Computed values

monoclinic RbRh(SO4)2 in C2/m by r2SCAN shifted to the HSE06 gap -> real part of the refractive index at 589 nm with the electric field 46° off the a axis 1.75, 589 nm refractive index for polarization 39° off the c-axis 1.79, refractive index along the b axis at 589 nm 1.80
triclinic C16H16CuN2O5 in P-1 by r2SCAN+rVV10 -> mean Bader atomic volume of nitrogen 12.7 Å3, mean Bader atomic volume of hydrogen 5.7 Å3, mean Bader atomic volume of copper 10.3 Å3, mean Bader atomic volume of carbon 9.6 Å3, mean Bader atomic volume of oxygen 16.9 Å3
tetragonal La2IrPdCu in P4/nmm, Ir-193 Mossbauer data by r²SCAN -> δ(Ir) relative to metallic Ir 3.56 mm/s
cubic WFe4Ir in F-43m by r²SCAN -> mean Bader atomic volume of tungsten 15.0 Å3, mean Bader atomic volume of iron 10.3 Å3, mean Bader atomic volume of iridium 18.4 Å3